Computed values

CaPdCuZn in No. 160; PBEsol; incompressibility: 57 GPa
CoAl5 in I4/mcm, neutral Al vacancy (9-fold site), 24-atom cell; PBEsol+DMFT; maximum dynamically screened moment of a d shell in the paramagnetic state: 0.065 Bohr magnetons; highest instantaneous on-site magnetic moment of the d electrons: 1.320 Bohr magnetons
Ti4AlC2S in P-6m2, (11-20) surface, 7.8 Å film; LDA (remark: doubtful: it includes the strain energy of another functional's geometry); surface energy σ: 2.7 J m-2
KInTe₂ in No. 140, neutral V_K, 32 atoms per supercell; HSE06 (remark: doubtful); net μ_spin per cell: 1 Bohr magnetons
Ga₃AlN₂P₂ in No. 38, neutral Al_Ga (site 2 of 2), 32 atoms per supercell; HSE06; computed largest spacing between adjacent energy levels near the Fermi level: 0.387 eV; computed E_gap (HOMO-LUMO): 0.387 eV
BaMg₆Ag₂ in No. 123, In_Mg (site 2 of 3), dopant: In, 2.08%; vdW-DF-cx; near-Fermi-level density of states (DOS, window half-width ≈ 0.4 eV): 0.498 states/eV per atom
Cu₂SiTe₄ in No. 111, Al_Cu, substituted fraction x = 1/8; HSE12; near-Fermi-level density of states (DOS, window half-width ≈ 0.4 eV): 0.475 states/eV per atom
Sr2NbN3 in C2/c, (001) surface, 6.2 Å film; TASK; IP: 3.5 eV